DFT results

Q: What does B2GP-PLYP-D3(BJ)//ωB97X-D3(BJ) give for the Cl-loss channel forming GeCl(OH)2⁻ in DEA to gaseous GeCl2(OH)2 (remark: not checked against measurements)?
A: The thermochemical threshold E_th(0 K) is 0.92 eV.

Q: What does r²SCAN-D4//ωB97X-D3(BJ) give for the gas-phase DEA pathway from IrCl(PF3)2 to the fragment anion PF3⁻ and its neutral counterpart IrCl(PF3) (remark: not checked against measurements; includes a large, rough spin-orbit shift)?
A: The thermochemical threshold E_th(0 K) is 3.03 eV.